DFT results

Formula  Case  Functional  Remark  Result
elementary step CH₂NH₂* + * → CHNH₂* + H* on TaSi₂(101̄2) with Si termination  -  harmonic transition-state theory on optB88-vdW//rev-vdW-DF2  the same calculation in rev-vdW-DF2 missed its lab check on barriers; the surface itself rearranges  common logarithm of the rate constant of the back reaction in s⁻¹ per site, at 300 °C and unit coverages 4.6
amorphous SiO2 with 4.1 OH per nm²  reaction O-[C6H15Si]* + Hf(NMe2)4 → O-Hf(NMe2)3* + [C6H15Si]NMe2 (Hf(NMe2)4 = tetrakis(dimethylamido)hafnium) at a full inhibitor layer of butyl(dimethylamino)dimethylsilane (bound by SiMe2(nBu)(NMe2) + H* → SiC6H15* + C2H7N; 2.1 per nm²), 1.45 nm² cell, gas at 10 Pa  transition-state theory on ωB97M-V//r2SCAN+rVV10  not checked against measurements; from a constrained structure, not a true saddle; one patch of a glass that a learned potential made; the slab has a lower form; the true top may be higher; with estimated vibrations  common logarithm of the forward reaction rate coefficient (per second, from the adsorbed state) at 250 °C -6.0